Computed values

crystal; space group; system; method; remark; result
InGaZnO4; #10; P at the O position, Ga and Zn ordered in rows, charge -1, on the O site with 1 Zn at 1.98 Å and 3 In at 2.15 to 2.17 Å, atom: Zn with 4 O at 2.00 to 2.10 Å and 1 P at 2.17 Å, 2.2 Å from the defect; r²SCAN ΔSCF; such values missed their lab check, which had only other elements; "Zn 2p binding energy shift with respect to the pristine bulk -0.25 eV; initial-state Zn 2p binding-energy shift with respect to the pristine crystal 0.39 eV; final-state contribution to the Zn 2p core-level shift relative to the perfect crystal -0.64 eV"
α-quartz SiO2; #154; defect pair of Mg at the Si position and Mg at the Si position, charge 0, atom: Mg with 4 O at 1.88 to 2.16 Å, part of the defect; r²SCAN ΔSCF; "such values missed their lab check, which had only other elements; the frozen core may make Mg's shifts 10 to 20% too large"; "Mg 2p binding energy minus that of magnesium substituting for silicon in charge state -2 4.31 eV; initial-state Mg 2p binding-energy shift with respect to the Mg_Si defect with charge -2 4.26 eV; final-state component of the Mg 2p CLS (vs. Mg_Si with q = -2) 0.05 eV"
monoclinic HfO2; #14; Cu at the Hf position, charge -2, spin 1/2, about C1 symmetry, nucleus: Cu with 4 O at 1.91 to 2.11 Å, part of the defect and with the most spin; HSE06; "transition-metal guests' couplings missed their lab check; the orbital term is left out, and may be large"; dipolar ⁶³Cu hyperfine coupling A_dip (A∥ = A_iso + 2A_dip) -289 MHz
O at the (11-24)[1-100] symmetric tilt grain boundary in hcp Ru; -; one solute atom per 0.65 nm²; RPBE; the same calculation in r2SCAN missed its lab check; E_seg,min (from a bulk Ru interstitial site, negative if bound) -1.83 eV